Simulation summary

Formula & Symmetry & Theory & Result \\
\hline
tetragonal ordered AgI$_{0.5}$Br$_{0.5}$ & #122 & r2SCAN+rVV10 shifted to the HSE06 gap & refractive index at long wavelengths 2.07; electronic permittivity 4.29; refractive index at 589 nm 2.19; birefringence at long wavelengths 0.012; birefringence at 589 nm 0.013; onset of direct absorption at 1 per μm 2.45 eV \\
trigonal AlKO$_{8}$Se$_{2}$ & #147 & r2SCAN shifted to the HSE06 gap & refractive index at long wavelengths 1.65; electronic permittivity 2.73; refractive index at 589 nm 1.67; birefringence at long wavelengths 0.010; birefringence at 589 nm 0.011; Abbe number 56 \\
tetragonal AsCrInO$_{6}$ & #102 & r2SCAN+U shifted to the HSE06 gap & refractive index at long wavelengths 2.44; electronic permittivity 5.98; refractive index at 589 nm 2.75; birefringence at long wavelengths 0.076; birefringence at 589 nm 0.388; onset of direct absorption at 1 per μm 1.75 eV \\
Gd2W3O12 & Pbcn & r2SCAN shifted to the HSE06 gap & refractive index at long wavelengths 1.70; electronic permittivity 2.90; refractive index at 589 nm 1.73; birefringence at long wavelengths 0.005; birefringence at 589 nm 0.006; Abbe number 36 \\